compound & symmetry & case & method & result \\
\hline
schiavinatoite (BNbO4) & - & temperature: 300 & Boltzmann equation in r²SCAN & mean lattice thermal conductivity in r2SCAN at 300 K 38.5 W/(m K); lattice thermal conductivity in its worst direction at 300 K by the Boltzmann equation in r2SCAN 34.66 W/(m K); ratio of the best direction's lattice thermal conductivity to the worst's at 300 K by the Boltzmann equation in r2SCAN 1.33; mean width of the phonons, as a share of their frequency, at 300 K by the Boltzmann equation in r2SCAN 0.65 %; share of the lattice thermal conductivity that is tunnelling between modes at 300 K by the Boltzmann equation in r2SCAN 1.21 % \\
AlNi2Zr & #225 & (111) face, NSP calculation & r2SCAN & surface energy 2.1 J/m² \\